Computed values

Task: estimate the HSE result for Ce substituting for Si in α-Si₃N₄ (6c Wyckoff site, 4 N neighbors, mean distance 1.74 Å) (remark: this charge state isn't settled).
Answer: distance from the Ce atom to its nearest neighbour, N (charge +2) 2.04 Å, displacement of the Ce atom from the lattice site (charge +2) 0.48 Å, distance from the Ce atom to its nearest neighbour, N (charge 0) 2.09 Å, displacement of the Ce atom from the lattice site (charge 0) 0.22 Å, distance from the Ce atom to its nearest neighbour, N (charge -1) 2.28 Å and displacement of the Ce atom from the lattice site (charge -1) 2.16 Å